First-principles data

DFT-HSE06 run on Na3AgBr3I in Pm-3m finished: highest Γ-point phonon frequency of the simulation cell = 190.1 cm-1
DFT-HSE06 run on MgHgSiGeP4 in I-4 finished: highest Γ-point phonon frequency of the simulation cell = 480.6 cm-1, ΔE_mix vs. I-4 MgHgSi2P4 and I-4 MgHgGe2P4 = -0.113 meV/atom
DFT-PBEsol run on Rb2NaInCl4 in P2/m finished: highest Γ-point phonon frequency of the simulation cell = 164.0 cm-1
BEEF-vdW run on β-Cu2HgI4 finished: highest Γ-point phonon frequency of the simulation cell = 114.6 cm-1
DFT-r2SCAN run on SrLaLiSSe2 in Cmcm finished: highest Γ-point phonon frequency of the simulation cell = 422.9 cm-1
PET-OMat-S (machine-learned potential) run on SrPtGaSn2 in Fmm2 finished: highest Γ-point phonon frequency of the simulation cell = 201.4 cm-1
MACE-MPA-0+D3(BJ) (machine-learned potential) run on SnSiO4 in P63 finished: highest Γ-point phonon frequency of the simulation cell = 1080 cm-1
DFT-r2SCAN run on In2SeBr3Cl in Fmm2 finished: highest Γ-point phonon frequency of the simulation cell = 210.6 cm-1, ΔE_mix vs. I4/mmm In2SeCl4 and I4/mmm In2SeBr4 = 2.375 meV/atom
DFT-r2SCAN run on Na2Au2Ba2Te3Se in P1 finished: highest Γ-point phonon frequency of the simulation cell = 220.4 cm-1, ΔE_mix vs. P2/c NaAuBaSe2 and P2/c NaAuBaTe2 = 4.136 meV/atom
DFT-HSE06 run on Li2ZnCdIn2Se6 in P1 finished: highest Γ-point phonon frequency of the simulation cell = 378.8 cm-1, ΔE_mix vs. Cm LiCdInSe3 and Cm LiZnInSe3 = 1.417 meV/atom
DFT-HSE06 run on Co4As3PSeS3 in R3 finished: highest Γ-point phonon frequency of the simulation cell = 425.8 cm-1, ΔE_mix vs. R3 Co4P4SeS3 and R3 Co4As4SeS3 = -1.419 meV/atom
DFT-r2SCAN run on BaSrCa4P4 in C2/m finished: highest Γ-point phonon frequency of the simulation cell = 271.1 cm-1, ΔE_mix vs. P-3m1 BaCa2P2 and P-3m1 SrCa2P2 = 6.038 meV/atom
DFT-r2SCAN run on Ba4AsCl5 in Immm finished: highest Γ-point phonon frequency of the simulation cell = 186.2 cm-1
DFT-PBEsol run on wurtzite GaSb in P63mc finished: highest Γ-point phonon frequency of the simulation cell = 220.8 cm-1
DFT-r2SCAN run on ordered SrTe0.5S0.5 in P4/mmm finished: highest Γ-point phonon frequency of the simulation cell = 169.7 cm-1, ΔE_mix vs. Fm-3m SrS and Fm-3m SrTe = 105.2 meV/atom
DFT-HSE06 run on Fr2Cd2BrCl5 in Amm2 finished: highest Γ-point phonon frequency of the simulation cell = 237.5 cm-1
MACE-MPA-0 (machine-learned potential) run on SrCaPt2Ga in C2 finished: highest Γ-point phonon frequency of the simulation cell = 187.4 cm-1, ΔE_mix vs. Immm Ca2Pt2Ga and Immm Sr2Pt2Ga = 10.94 meV/atom
r2SCAN+D3(BJ)-ATM run on AlO in Imm2 finished: highest Γ-point phonon frequency of the simulation cell = 738.1 cm-1
optPBE-vdW run on W3Te4S2 in P1 finished: highest Γ-point phonon frequency of the simulation cell = 361.1 cm-1, ΔE_mix vs. R3m WS2 and R3m WTe2 = 16.50 meV/atom
vdW-DF run on KNa2Au3SbP in R3m finished: highest Γ-point phonon frequency of the simulation cell = 298.1 cm-1
DFT-PBEsol run on ordered Mg0.25Cd0.75Se in P-43m finished: highest Γ-point phonon frequency of the simulation cell = 274.6 cm-1, ΔE_mix vs. F-43m MgSe and F-43m CdSe = 1.918 meV/atom
DFT-r2SCAN run on Sr2Ag2AsPO8 in Amm2 finished: highest Γ-point phonon frequency of the simulation cell = 1018 cm-1, ΔE_mix vs. Cmcm SrAgAsO4 and Cmcm SrAgPO4 = 3.475 meV/atom
DFT-r2SCAN run on LaFeMoC2 in I-4m2 (remark: doubtful) finished: highest Γ-point phonon frequency of the simulation cell = 574.1 cm-1
DFT-r2SCAN run on Si2GeO6 in Cm finished: highest Γ-point phonon frequency of the simulation cell = 937.9 cm-1, ΔE_mix vs. C2/m GeO2 and C2/m SiO2 = 24.53 meV/atom